Computed values

According to DFT-PBEsol, a tin dopant on a zirconium site in ZrTi₂CrN₄ in P4/mmm, tetragonal (sublattice concentration 1/4) has a density of states within about 0.4 eV of the Fermi energy of 0.408 states/eV per atom, a degree of spin polarisation around EF of 3.08 % and a highest spin moment of any atom of 2.240 Bohr magnetons.
At the DFT-HSE06 level, GaIr₂LaGe in P4/nmm, tetragonal shows a density of states within about 0.4 eV of the Fermi energy of 0.461 states/eV per atom.
At the MACE-MPA-0 (machine-learned potential) level, the Al₂Pt₅Y (100) surface in I4/mmm, tetragonal (slab thickness = 8.1 Å) shows a specific surface energy of 1.47 J m⁻².
At the r²SCAN+SOC level, the neutral copper vacancy (6-fold site) in BiCu₇O₁₂ in Im3̄, cubic (vs. pure elements, 40 atoms/cell) (remark: doubtful: it includes the strain energy of another functional's geometry) shows an E_f of 3.53 eV.
According to MS0, the Al₂GaIn₃N₆ (100) surface in C2, monoclinic (slab thickness = 14.9 Å) (remark: doubtful: it includes the strain energy of another functional's geometry) has a specific surface energy of 1.82 J m⁻².
At the DFT-HSE06 level, the alpha-PbO2-type magnesium difluoride (010) surface (slab thickness = 11.1 Å) shows a nearest-neighbor distance averaged over all atoms of 1.934 Å, a film thickness t from the outermost nuclear positions of 9.871 Å and a shortest nearest-neighbor distance of 1.889 Å.
According to r²SCAN+D3(BJ), a bismuth dopant on a molybdenum site (next to 6 S) in Mo₃NbS₇Se in Pm, monoclinic (sublattice concentration 1/6) has a substitution energy of 5.24 eV.
According to DFT-HSE06, a cadmium dopant on a thallium site in InTlK₂O₄ in P2/m, monoclinic (sublattice concentration 1/6) has a substitution energy of 0.82 eV.
At the DFT-PBEsol level, the neutral tellurium vacancy (next to 1 Mn and 2 Ti) in a sheet of MnTi₂Te₆ (27-site supercell) (remark: doubtful) shows a cell spin magnetic moment of 7.78 Bohr magnetons.
According to HISS+SOC, the Nb₂Y₂C₃ (110) surface in C2/m, monoclinic (slab thickness = 9.7 Å) (remark: doubtful: it includes the strain energy of another functional's geometry) has a specific surface energy of 2.14 J m⁻².
At the DFT-HSE06 level, half-Heusler TaCoSn in F-43m shows a calculated smallest direct gap of 1.942 eV.
According to HISS, the (11-20) surface of MgPbSnSe3 in P3m1 (6.2 Å film) has a calculated energy gap of 1.02 eV.